[PBEsol] strontium orthostannate (space group Cmce, no. 64): heat of formation = -2.5 eV/atom
[BEEF-vdW] ordered Cd0.8Zn0.2S (space group Imm2, no. 44) (remark: doubtful: it includes the strain energy of another functional's geometry): heat of formation = -0.7 eV/atom
[HSE06+D3(BJ)] ordered In0.875Ga0.125Se (space group Cm, no. 8) (remark: doubtful: it includes the strain energy of another functional's geometry): heat of formation = -0.6 eV/atom
[HSE06] Zn4NiY (space group P-6m2, no. 187): heat of formation = -0.4 eV/atom
[SevenNet-l3i5 (machine-learned potential)] Ni3Ca (space group R-3m, no. 166): heat of formation = -0.2 eV/atom
[r2SCAN+D3(BJ)] ordered NbSe0.25S2.75 (space group Pm, no. 6): heat of formation = -1.0 eV/atom
[PBEsol] Ga2Ni8Sb (space group C2/m, no. 12): heat of formation = -0.2 eV/atom
[r2SCAN+rVV10] Sn4TiS9Se (space group Cm, no. 8): heat of formation = -0.7 eV/atom
[HSE06] RuVTe3 (space group R-3, no. 148) (remark: doubtful): heat of formation = -0.5 eV/atom
[MACE-MPA-0 (machine-learned potential)] pyrochlore lutetium pyrogermanate: heat of formation = -2.8 eV/atom
[vdW-DF3-opt2] YRu4As12 (space group Im-3) (remark: doubtful: it includes the strain energy of another functional's geometry): heat of formation = -0.4 eV/atom
[r²SCAN] Au2AgNi9C3 (space group P-3m1, no. 164) (remark: doubtful): heat of formation = 0.1 eV/atom
[r²SCAN] Sc3RhAl3Sn2 (space group P-62m): heat of formation = -0.8 eV/atom
[PET-OMat-S (machine-learned potential)] Cs2SCl4Br2 (space group I4/mmm): heat of formation = -1.1 eV/atom
[MACE-MPA-0 (machine-learned potential)] In2Mg2Ca2Ba (space group R-3m, no. 166): heat of formation = -0.3 eV/atom
[r²SCAN] Zn2BeSeTe2 (space group P3m1, no. 156): heat of formation = -0.6 eV/atom
[SG4] Sn6Ge2Te3Se5 (space group I4/mmm, no. 139): heat of formation = -0.3 eV/atom
[HSE06] Ir3Sc2Y (space group P4/mmm, no. 123) (remark: doubtful: it includes the strain energy of another functional's geometry): heat of formation = -1.1 eV/atom
[HSE06] Ag2GeSbS4 (space group Pmn21, no. 31) (remark: doubtful: it includes the strain energy of another functional's geometry): heat of formation = -0.2 eV/atom
[vdW-DF3-opt2] Hf4SiC2 (space group Cmcm, no. 63): heat of formation = -0.9 eV/atom
[PET-OMat-S+D3(BJ) (machine-learned potential)] InSbSSe2 (space group P3m1): heat of formation = -0.4 eV/atom
[r²SCAN] PtMn2Cr (space group P4/mmm, no. 123) (remark: doubtful): heat of formation = -0.5 eV/atom
[MACE-MPA-0 (machine-learned potential)] layered antiperovskite Na4OI2: heat of formation = -1.4 eV/atom
[OFR2] LaScMn6Rh6P8 (space group P-6m2) (remark: doubtful: it includes the strain energy of another functional's geometry): heat of formation = -0.8 eV/atom
[MACE-MPA-0 (machine-learned potential)] Ni4YAs2 (space group P42/mnm, no. 136): heat of formation = -0.6 eV/atom
[SevenNet-l3i5+D3(BJ) (machine-learned potential)] YGe2NbO6 (space group Amm2): heat of formation = -2.2 eV/atom
[r²SCAN] CoPtCu2 (space group P4mm): heat of formation = 0.0 eV/atom
[SevenNet-0 (machine-learned potential)] Nb2GaInO8 (space group P2, no. 3): heat of formation = -2.2 eV/atom
[N12] MgPb5TeSe3S2 (space group I4mm, no. 107) (remark: doubtful: it includes the strain energy of another functional's geometry): heat of formation = -0.5 eV/atom
[AM05] GaAlZr6P (space group P-6, no. 174) (remark: doubtful: it includes the strain energy of another functional's geometry): heat of formation = -0.7 eV/atom
[HSE06] AlTi5 (space group Cmmm, no. 65): heat of formation = -0.1 eV/atom
[SCAN] AlB2P2As (space group I-4m2, no. 119) (remark: doubtful: it includes the strain energy of another functional's geometry): heat of formation = -0.3 eV/atom